Simulation summary

[band alignment in G0W0 (on r2SCAN's bands)] tetragonal YOCl (#129), (001) surface: E_vac − E_VBM at the G0W0 level = 8.99 eV, one-shot GW electron affinity at the most stable facet = 1.78 eV
[band alignment in G0W0 (on r2SCAN's bands)] PbBiReO7 (#147), (0001) surface: E_vac − E_VBM at the G0W0 level = 8.94 eV, one-shot GW electron affinity at the most stable facet = 5.35 eV
[band alignment in G0W0 (on r2SCAN's bands)] PbTiO4 (#13), (010) surface: E_vac − E_VBM at the G0W0 level = 7.76 eV, one-shot GW electron affinity at the most stable facet = 4.83 eV
[band alignment in G0W0 (on r2SCAN's bands)] AsOCl (P4/nmm), (001) surface: E_vac − E_VBM at the G0W0 level = 8.70 eV, E_vac − E_CBM (G_0W_0) = 5.85 eV
[band alignment in G0W0 (on r2SCAN's bands)] KAs4O6Cl (#42), (010) surface: E_vac − E_VBM at the G0W0 level = 5.61 eV, one-shot GW electron affinity at the most stable facet = 1.42 eV
[band alignment in G0W0 (on r2SCAN's bands)] AuOF (C2/c), (100) surface: E_vac − E_VBM at the G0W0 level = 9.60 eV, E_vac − E_CBM (G_0W_0) = 6.84 eV
[band alignment in G0W0 (on r2SCAN's bands)] AlOF (#59), (001) surface: E_vac − E_VBM at the G0W0 level = 10.40 eV, one-shot GW electron affinity at the most stable facet = 0.62 eV
[band alignment in G0W0 (on r2SCAN's bands)] AcOI (#129), (001) surface: E_vac − E_VBM at the G0W0 level = 8.03 eV
[band alignment in G0W0 (on r2SCAN's bands)] tetragonal LiInO2, (100) surface: E_vac − E_VBM at the G0W0 level = 6.90 eV, one-shot GW electron affinity at the most stable facet = 2.90 eV
[band alignment in G0W0 (on r2SCAN's bands)] LiBiO2 (#164), (0001) surface: E_vac − E_VBM at the G0W0 level = 7.08 eV, one-shot GW electron affinity at the most stable facet = 4.66 eV
[band alignment in G0W0 (on r2SCAN's bands)] 2H-CdI2 (#164), (0001) surface: E_vac − E_VBM at the G0W0 level = 7.64 eV, one-shot GW electron affinity at the most stable facet = 3.75 eV
[band alignment in G0W0 (on r2SCAN's bands)] InAsO4 (I41/a), (001) surface: E_vac − E_VBM at the G0W0 level = 9.79 eV, one-shot GW electron affinity at the most stable facet = 5.75 eV
[band alignment in G0W0 (on r2SCAN's bands)] Pb(AsF6)F3 (#2), (001) surface: E_vac − E_VBM at the G0W0 level = 13.29 eV, one-shot GW electron affinity at the most stable facet = 8.57 eV
[band alignment in G0W0 (on r2SCAN's bands)] K2PbCl6 (#225), (111) surface: E_vac − E_VBM at the G0W0 level = 8.92 eV, one-shot GW electron affinity at the most stable facet = 5.53 eV